Calculated properties

- BaGa3 (space group P6_3/mmc): PBEsol (remark: without LO-TO splitting) highest zone-center phonon frequency 185 cm-1
- Y6In2C (space group Fm-3m): PBEsol (remark: without LO-TO splitting) highest zone-center phonon frequency 443 cm-1